We ran B2GP-PLYP-D3(BJ)//ωB97X-D3(BJ) on the gas-phase dissociation Ti(NEtMe)4 → Ti(NEtMe)3 + NEtMe (remark: not checked against measurements) and found that its BDE(0 K) is 3.64 eV.
When the reaction BH* → B* + H* (decomposition of an adsorbed fragment; the group's H moves to a surface Si atom that is bonded to its site) bridging neighbouring atoms of two dimers in one row (Si and Si) on otherwise clean Si(001)-2×1 (2.36 nm² cell) is calculated with HSE06-D3(BJ)//r2SCAN+rVV10 (remark: not checked against measurements; a state with two lone dangling bonds may have a lower, spin-polarized form; its electronic state is in doubt; the surface rearranged as it relaxed), the Δ$_r$E is 0.61 eV.
When interstitial Hf in wurtzite AlN in P63mc (in the lowest form on its migration path) is calculated with r2SCAN (remark: a rival form or path lies close; not checked against measurements), the minimum eigenvalue of the elastic dipole tensor P(q = +2), electron chemical potential at the VBM (positive for a defect that expands the host) is 22.4 eV, the median eigenvalue of P$_{ij}$ for q = +2 and E$_F$ = E$_v$ (positive = lattice expansion) is 22.7 eV and the highest principal component of the elastic dipole tensor, P$_{max}$ (charge state +2, Fermi level at the valence band maximum, positive for expansion of the host) is 43.9 eV.
We ran LAK ΔSCF on r2SCAN geometries on a Zn atom (with a share of the trapped electrons; neighbours O at 1.97, 2.02 and 2.14 Å; nearest metal Zn at 2.55 Å; 1.67 Å from the defect) at an O vacancy (charge 0; the missing O was bonded to 4 Zn; nearest metals Zn at 1.7 Å, Zn at 1.9 Å, Zn at 1.9 Å, Zn at 3.0 Å and In at 3.4 Å) in amorphous In-Ga-Zn-O (In:Ga:Zn = 1:1:4) (remark: not checked against measurements; a learned potential made the glass) and found that its ΔBE(Zn 2p) relative to the Zn mean in the defect-free film is 0.07 eV.
When a Zn atom (neighbours O at 1.92, 1.97, 2.00 and 2.00 Å; nearest metal Ga at 3.08 Å; 4.64 Å from the defect) at an O vacancy (charge +1; the missing O was bonded to 1 Ga and 2 Zn; nearest metals Ga at 1.8 Å, Zn at 1.9 Å, Zn at 2.6 Å, Zn at 2.8 Å and Zn at 2.9 Å) in amorphous gallium-zinc oxide (1:5 Ga:Zn) is calculated with LAK on r2SCAN geometries (remark: a learned potential made the glass; this form is never the stable one in HSE06), the local s spin magnetization inside the PAW sphere is 0.003 electrons, the p component of the local spin magnetization in the PAW sphere is 0.003 electrons and the d-projected spin population within the atomic PAW sphere is 0.001 electrons.
When the reaction O-H* + MoO2Cl2 → O-MoO2Cl* + HCl on OH-covered m-HfO$_2$(-111) (terminal hydroxyls: 2.3 nm⁻², bridging hydroxyls: 2.3 nm⁻²) (1.31 nm² supercell) is calculated with optB88-vdW//r2SCAN+rVV10 (remark: not checked against measurements), the E(adsorbed products) − E(separated reactants) is -2.06 eV, the reaction energy from the separated reactants to the separated products is -1.57 eV and the desorption energy E$_{des}$ of the gas-phase product is 0.49 eV.
When an O atom (bonded to 1 In, 1 Ga and 1 Zn at 1.89 to 2.07 Å) in a-InGaZnO$_4$ model prepared by cooling at 3 K/ps (pristine structure from quench run 5) is calculated with r2SCAN with semicore states (remark: such values missed their lab check; a learned potential made the glass), the ¹⁷O NMR quadrupolar coupling parameter C_Q is 4.60 MHz.
We ran rev-vdW-DF2//r2SCAN+rVV10 on the reaction Ta(NMe2)5 → Ta(NMe2)4* + NMe2* (Ta(NMe2)5 = pentakis(dimethylamido)tantalum) at a full inhibitor layer of acetylacetone (enol) (bound by Hacac → C5H7O2* + ½ H2; 2.7 per nm²) on bare W(110) (1.48 nm² cell) (remark: not checked against measurements; from a constrained structure, not a true saddle) and found that its ΔE‡ relative to the separated reactants is 4.52 eV, its activation energy E$_a$ referenced to the adsorbed state is 5.18 eV and its transition-state energy difference between the inhibited and uninhibited surfaces (inhibited − uninhibited, each at its best site) is 6.55 eV.
We ran RPBE on a $\mathrm{Si_{i}}$ center in ZrSi$_2$ (zirconium disilicide) in Cmcm, #63 (remark: the same calculation in r2SCAN missed its lab check on diffusion in compounds) and found that its migration barrier along the a axis is 0.79 eV, its activation energy for diffusion along a (formation + migration), stoichiometric crystal at 300 °C is 3.61 eV, its migration energy E$_m$ (∥ b) is 1.18 eV, its b-axis diffusion activation energy, E$_f$ + E$_m$, stoichiometric crystal at 300 °C is 4.00 eV, its migration energy E$_m$ (∥ c) is 0.90 eV and its c-axis diffusion activation energy Q, E$_f$ + E$_m$, stoichiometric composition at 300 °C is 3.72 eV.
When interstitial H near the interface in model 2 of a-SiO$_2$ on a-InGaZnO$_4$ (2.0 Å into a-SiO$_2$ from interface 2, q = +1: 1 O neighbors, q = -1: 1 Ga + 1 In neighbors, E$_F$ = E$_{VBM}$(a-InGaZnO$_4$), H$_2$ molecule reference) is calculated with r2SCAN (remark: one site in one model; its depth differs with its charge; not checked against measurements), the E$_f$ (q = -1) is 2.66 eV.
When the $\mathrm{V_{B}}$-$\mathrm{H_{i}}$ associate in h-boron nitride (at the measured lattice, charge 0, Cs symmetry, local vibrational mode: the only one, mainly a stretch of N-H) is calculated with r2SCAN, the wave number within the harmonic approximation is 3323 cm^-1, the ω$_{harm}$ (defect H → D) is 2433 cm^-1 and the harmonic wavenumber after ¹⁴N → ¹⁵N isotope substitution at an N site 1.02 Å from the defect H atom is 3315 cm^-1.
We ran r2SCAN on Mg at the Σ3 (112)[1-10] symmetric tilt grain boundary in fcc Al (substituting for Al 0.7 Å from the boundary plane, one solute atom per 0.78 nm²) (remark: this method missed its lab check) and found that its solute binding energy relative to a substitutional site in bulk Al, negative if bound is -0.09 eV.
We ran r2SCAN-D4/SMD//B3LYP-D4 on the aqueous cleavage of the Si-N bond of Si(NH2)3-NH2 (a cluster model of silicon nitride) by HCl (3 further explicit waters, etchant at 1 mol/L, its parts already together, an alternative to the lowest path found, associative path) (remark: this method missed its lab check; ωB97M-V's Si-N barriers are far below those from measured etch rates) and found that its overall free-energy barrier ΔG‡ (25 °C, largest climb from the reactants or any earlier minimum) is 59.1 kJ mol⁻¹.
We ran transition-state theory on r2SCAN+rVV10 on the reaction [C2H2N3]* + Mo(CO)6 → [C2H2N3]Mo(CO)5* + CO at a full inhibitor layer of 1,2,4-triazole (bound by triazole + NH2* → C2H2N3* + NH3; 3.4 per nm²), less one molecule per cell, on amorphous Si$_3$N$_4$ with 4.3 NH$_2$ and 4.3 NH per 100 Å² of surface (at a gas pressure of 10 Pa, in a 1.16 nm² simulation cell) (remark: not checked against measurements; its edge-sharing tetrahedra may be unusually reactive; one patch of a glass that a learned potential made; the slab has a lower form; with estimated vibrations) and found that its log10 of the site-normalized net reaction rate in s⁻¹ at 150 °C, with competing channels neglected is -7.7, its log10 of the site-normalized net reaction rate in s⁻¹ at 250 °C, with competing channels neglected is -6.2 and its log10 of the site-normalized net reaction rate in s⁻¹ at 350 °C, with competing channels neglected is -5.1.
When an O atom (bonded to 2 In and 2 Zn; 3.66 Å from the defect) at an O vacancy (charge 0; the missing O was bonded to 4 Zn; nearest metals Zn at 1.5 Å, Zn at 1.9 Å, Zn at 2.2 Å, Zn at 2.3 Å and Zn at 3.3 Å) in amorphous indium-zinc oxide (1:3 In:Zn) is calculated with r2SCAN (remark: such values missed their lab check; a learned potential made the glass; includes a lasting rearrangement of the glass; the sign means little, as η is near 1), the ¹⁷O NMR quadrupolar coupling parameter C_Q is 3.17 MHz and the electric field gradient asymmetry parameter is 0.92.
We ran r2SCAN+rVV10//rev-vdW-DF2 on the reaction Al(CH3CH(CH2)CH3)3(g) + Co(EtCp)2(g) → CoAl(s) + 2 cyclo[C(CHCH3)CHCHCHCH](g) + CH3CH(CH3)CH3(g) + 2 CH3C(CH2)CH3(g) + 3/2 H2(g) (remark: this method missed its lab check, putting depositions too far uphill) and found that its reaction energy (electronic) is 2.09 eV, its Gibbs free energy of reaction at 200 °C and 1 bar partial pressure of each gas is -1.58 eV, its Gibbs free energy of reaction at 300 °C and 1 bar partial pressure of each gas is -2.25 eV and its Gibbs free energy of reaction at 400 °C and 1 bar partial pressure of each gas is -2.91 eV.
We ran optB88-vdW//rev-vdW-DF2 on the step AlF* + H* ⟶ HF* + Al* on the mixed Al/Rh-terminated RhAl(110) slab (remark: the same calculation in rev-vdW-DF2 missed its lab check; no saddle was found on the path; the top lies below the separated reactants or products) and found that its activation energy along the proposed path, from separately adsorbed reactants is 2.47 eV.
When an N dangling bond (backed by two Si) near the interface of nitrided SiO2 on Si0.75Ge0.25(110) strained to Si (0.3 Å into the amorphous SiO2 from interface 2, total charge 0, reaction: N• + H2 → N-H + H) is calculated with HISS + transition-state theory with a kT/h prefactor (remark: one path at one site in one model; the released atom ends up bonded, not free; the reactants have a lower arrangement; not checked against measurements), the decadic logarithm of the forward rate constant in 1/s, corrected for zero-point energy, at 125 °C is 7.4 and the decadic logarithm of the forward rate constant in 1/s, corrected for zero-point energy, at 400 °C is 9.9.
We ran scalar-relativistic r2SCAN on an isolated pair of neutral Co and Pd atoms (lowest electronic state found) and found that its excitation energy from the lowest to the next electron configuration found at 1.6 Å is 0.26 eV, its excitation energy from the lowest to the next electron configuration found at 1.8 Å is 0.03 eV and its excitation energy from the lowest to the next electron configuration found at 2 Å is 0.06 eV.
We ran r2SCAN+rVV10 on a top Sn atom (originally bonded to 5 O) carrying 1 HCOO (the surface has 1 H on its O atoms) on bare (110) surface of rutile SnO$_2$ (1.29 nm² surface cell) (remark: sensitive to the slab's thickness) and found that its net Bader charge on the Sn atom is 2.61 e, its sum of the Bader charges of the ligands is -0.66 e, its outward relaxation of the Sn atom is 0.11 Å, its length of the shortest bond between Sn and a surface atom is 2.05 Å and its number of unbroken bonds between the Sn atom and the surface is 5.
We ran HSE06 ΔSCF on r2SCAN+rVV10 geometries on a C atom (in C6H17HfN2O; bonded to 2 H, N and C; one of 2 alike) of the adsorbed product of the step O-Hf(NEtMe)3* + H2O → O-Hf(NEtMe)2(OH)* + HNEtMe (earlier: Hf(NEtMe)4 binds at O-H and loses NEtMe as HNEtMe) on hydroxyl-terminated α-Al$_2$O$_3$(0001) at a bridging OH coverage of 15.3 nm⁻² (surface coverage 0.73 nm⁻²) (remark: its lab check passed, but had no case like this; the product may have lower forms) and found that its C 1s XPS binding energy referred to the vacuum level of the surface before adsorption and calibrated to a single measured peak is 289.51 eV.
When one Cl2 molecule in BPSG dielectric containing three boron and two phosphorus atoms per 14 silicon atoms (represented by Si$_{28}$B$_6$P$_4$O$_{75}$) (at one cell's bottleneck, in a ring of 7 Si, 3 B, 1 P and 11 O atoms, centred 1.73 Å from the nearest atom of the undisturbed glass, closest contact Cl to B 2.62 Å, at the transition state) is calculated with r2SCAN+rVV10 (remark: the glass is a bond-switching model; bonds of the glass change), the total Bader charge of the molecule is 0.01 e, the molecular bond distance d$_{mol}$ is 1.957 Å, the displacement of the most displaced atom of the amorphous host is 1.45 Å and the energy cost of deforming the glass is 1.36 eV.
When gaseous PO2Cl (name: chlorodioxophosphorus) is calculated with CCSD(T)//ωB97X-D3(BJ) (remark: not checked against measurements), the vertical ionisation energy (VIE) is 12.44 eV, the ionization energy (adiabatic) is 12.15 eV, the vertical EA is 0.58 eV, the EA_ad is 2.09 eV and the anion vertical electron detachment energy (VEDE) is 3.37 eV.
We ran PBEsol on CrB-type niobium monoboride (remark: not checked against measurements) and found that its ballistic-limit conductance per cross-sectional area, current crossing the (001) plane is 0.588 ×10¹⁵ S/m², its ballistic-limit conductance per cross-sectional area, current crossing the (100) plane is 0.463 ×10¹⁵ S/m², its ballistic-limit conductance per cross-sectional area, current crossing the (010) plane is 0.575 ×10¹⁵ S/m², its ballistic-limit conductance per cross-sectional area, current crossing the (110) plane is 0.478 ×10¹⁵ S/m², its ballistic-limit conductance per cross-sectional area, current crossing the (101) plane is 0.514 ×10¹⁵ S/m² and its ballistic-limit conductance per cross-sectional area, current crossing the (011) plane is 0.587 ×10¹⁵ S/m².
When atomic I adsorbed on Al-terminated θ-CuAl2(001) precovered with 8.2 Cl per nm² (1.46 nm² cell) is calculated with rev-vdW-DF2 (remark: the surface itself rearranges; the layer rearranges into a higher form than its reference, and a lower one may exist), the net QTAIM charge on the adsorbate is -0.60 e, the work-function difference between the surface with and without the adsorbate is 0.03 eV and the maximum harmonic vibrational wavenumber of the adsorbate is 122 cm^-1.
When adsorbed IrO on Ir(211) is calculated with rev-vdW-DF2 (remark: this method missed its lab check), the ΔE$_f$ (vs. Ir(s), H$_2$O(g), H$_2$(g)) is 0.21 eV.
We ran transition-state theory on optB88-vdW//r2SCAN+rVV10 on the reaction O-[C4H12NSi]* + Hf(OiPr)4 → O-Hf(OiPr)3* + [C4H12NSi]OiPr (Hf(OiPr)4 = tetraisopropoxohafnium) at a full inhibitor layer of bis(dimethylamino)dimethylsilane (bound by SiMe2(NMe2)2 + H* → SiC4H12N* + C2H7N; 2.1 per nm²) on amorphous SiO$_2$ surface with an OH density of 4.1 nm⁻² (at a gas pressure of 10 Pa, in a 1.45 nm² simulation cell) (remark: not checked against measurements; an unconfirmed saddle; one patch of a glass that a learned potential made; the slab has a lower form; with estimated vibrations) and found that its log10 of the first-order rate constant for reaction of the adsorbed species, in s⁻¹, at 250 °C is -3.7.
When the $\mathrm{H_{i}}$-$\mathrm{H_{i}}$ associate in A-type lanthanum sesquioxide (charge +2, at a 4-fold site of O, C1 but nearly Cs symmetry, local vibrational mode: the 6th highest of 6, shared by the defect's H and H) is calculated with r2SCAN, the deuterium isotope shift of the vibrational frequency in the harmonic approximation (both defect H atoms replaced by D) is -274.7 cm^-1 and the ratio of harmonic wavenumbers before and after replacing both H atoms in the defect with deuterium is 1.398.
We ran r2SCAN+rVV10 on a freestanding (110)-oriented film of rocksalt MgO (Fm-3m, 10 cation layers thick) ((2×2) surface cell of 50 Å², 2 HCl adsorbed per side) (remark: not checked against measurements; sensitive to the arrangement of H; the k-mesh can miss a band edge) and found that its mean IE of the two faces is 7.41 eV, its electron affinity χ (two-surface average) is 3.05 eV and its calculated E$_g$ (counting any surface states) is 4.36 eV.
When an In atom (bonded to 5 O; 3.69 Å from the defect) at an O vacancy (charge +2; the missing O was bonded to 2 In and 1 Ga; nearest metals Ga at 1.8 Å, In at 2.5 Å, In at 2.6 Å, In at 2.9 Å and In at 3.4 Å) in amorphous In-Ga oxide (In:Ga = 2:1) is calculated with LAK on r2SCAN geometries (remark: such values missed their lab check, which had only other elements; a learned potential made the glass; includes a lasting rearrangement of the glass), the nuclear quadrupole interaction constant C_Q(¹¹⁵In) is -275 MHz.
When the Ru–W pair (neutral atoms, isolated) (lowest electronic state found, positive when W carries the partial positive charge) is calculated with scalar-relativistic r2SCAN, the μ(R = 0.8 Å) is -0.01 D, the μ(R = 0.9 Å) is 0.21 D, the μ(R = 1 Å) is 0.25 D, the μ(R = 1.1 Å) is 0.17 D, the μ(R = 1.2 Å) is -0.09 D and the μ(R = 1.3 Å) is -0.19 D.
We ran r2SCAN+rVV10 on clean p(2×2) Ge(100) with tilted (buckled) surface dimers and adsorbed N$_2$O (coverage 0.78 per nm², reacted: split into N2 (unbound) and O (on Ge), 1 N-O bond opened) (remark: this method missed its lab check; other products may be lower) and found that its reactive adsorption energy E$_{ads}$ vs. gas-phase adsorbate (more negative = stronger binding) is -3.07 eV.